First-principles data

Within r2SCAN with HSE06 band edges, the H-terminated diamond(111)/Ru2Si interface (remark: this method failed its lab check) is found to have an electron injection barrier of 4.77 eV and a hole injection barrier of 0.52 eV.
Ti2N on diamond(111) was studied in r2SCAN with HSE06 band edges (remark: this method failed its lab check), where its electron injection barrier equals 4.13 eV and its hole injection barrier equals 1.17 eV.
Within r2SCAN, Ti3Sb on Ge(110) is found to have a specific interfacial energy of -0.10 J/m^2.
a Mg(10-11)/NiO(100) stack was studied in r2SCAN+rVV10 (remark: this method failed a lab check: work of separation), where its separation work equals 2.02 J/m^2.
Pd(001) deposited on Ta3N5(110) was studied in r2SCAN+rVV10 (remark: this method failed its lab check), where its ideal work of separation (W_sep) equals 2.09 J/m^2, its adhesion work (no more than twice the surface energy of the metal) equals 2.09 J/m^2 and its wetting angle θ equals 90 °.
a Zn0.9375Cd0.0625Te/InAs heterostructure, (110) orientation, at the in-plane lattice constant of InAs was studied in HSE06+SOC, where its valence-band edge of Zn0.9375Cd0.0625Te above that of InAs equals -0.101 eV, its calculated band gap of Zn0.9375Cd0.0625Te equals 1.920 eV and its calculated band gap of InAs equals 0.300 eV.
P4/mbm Nb3B2(100) on R-3m Ba3Nb2O8(01-12) was studied in r2SCAN+rVV10 with HSE06 band edges (remark: this method failed a lab check: a barrier's change between two metals on one substrate), where its electron injection barrier equals 1.65 eV and its hole injection barrier equals 4.54 eV.
Within r2SCAN+rVV10, I4/mmm TiH2(101) on I41/a BaAu2O4(100) (remark: this method failed a lab check: work of separation) is found to have a separation work of 4.30 J/m^2.